DFT results

| compound | symmetry | method | V/N [Å^3/atom] |
|---|---|---|---|
| CdMnCr4S8 | F-43m, no. 216 | r2SCAN | 18.9 |
| LiAg2IBr2 | Cmc21, no. 36 | r2SCAN+rVV10 | 29.7 |
| SmPtGa | Pnma, no. 62 | r2SCAN | 20.1 |
| Mo2Pt | I41/amd, no. 141 | r2SCAN | 15.3 |
| CrAsSe3 | Pnma, no. 62 | r2SCAN+rVV10 | 22.5 |
| Cs5PuO6 | C2/m, no. 12 | r2SCAN | 23.5 |
| Ra2H2Te | I4/mmm, no. 139 | r2SCAN+rVV10 | 28.9 |
| La6BiAs2S3 | C2/m, no. 12 | r2SCAN+rVV10 | 28.4 |
| C8H10BaN2O7 | C2/c, no. 15 | r2SCAN+rVV10 | 9.5 |
| La6Bi3SbTe2 | C2/m | r2SCAN+rVV10 | 35.2 |
| Zr4NbAl3 | P4/mmm, no. 123 | r2SCAN | 19.6 |
| Sr2TeF2 | I4/mmm, no. 139 | r2SCAN | 22.8 |